Calculated properties

| Crystal | Symmetry | Case | Functional | Remark | Result |
|---|---|---|---|---|---|
| YCI | C2/m | two-dimensional crystal, 2 layers | PBE+rVV10L | - | density of states within about 0.2 eV of the Fermi level 0.280 states/eV per atom |
| TiMoAl₆ | C2/m | (010)-oriented surface, 3.8 Å film | DFT (PBE) | - | density of states within about 0.2 eV of the Fermi level 1.114 states/eV per atom |
| ZrWC₂ | P6̄m2 | - | r2SCAN meta-GGA | - | density of states within about 0.2 eV of the Fermi level 0.149 states/eV per atom; shear modulus (Hill average) 157.1 GPa; Young's modulus (Hill average) 401.7 GPa; elastic constant C11 554.9 GPa; elastic constant C12 190.0 GPa; elastic constant C13 147.9 GPa |
| SrCu₂Ga | R3̄m | (112̄0)-oriented surface, 4.2 Å film | PBE+D4 | - | density of states within about 0.2 eV of the Fermi level 0.833 states/eV per atom |
| Nb₃V | Pmma | (100)-oriented surface, 4.8 Å film | DFT (PBEsol) | - | density of states within about 0.2 eV of the Fermi level 0.931 states/eV per atom |
| LaCuAl₃ | - | (100)-cut slab, about 8 Å thick, with Ni for the outermost Cu | r²SCAN+rVV10 | - | density of states within about 0.2 eV of the Fermi level 0.637 states/eV per atom |
| NbWS2Se2 | Cm | sheet, 3 layers | DFT (PBEsol) | - | density of states within about 0.2 eV of the Fermi level 0.529 states/eV per atom |
| indium bismuthide | - | (100)-cut slab, about 12 Å thick, with As for the outermost Bi | DFT (PBEsol) | doubtful | density of states within about 0.2 eV of the Fermi level 0.280 states/eV per atom |